Calculations on Ti4CuAl3 in P3m1 with r2SCAN yield a lattice parameter a of 2.876 Å and a c-axis lattice parameter of 17.94 Å.
Calculations on MgGeSb2 in P3m1 with r2SCAN yield a lattice parameter a of 4.460 Å, a c-axis lattice parameter of 7.423 Å, a crystal density of 4.421 g/cm^3, a mean nearest-neighbour distance of 2.670 Å and a minimum distance between any two atoms of 2.590 Å.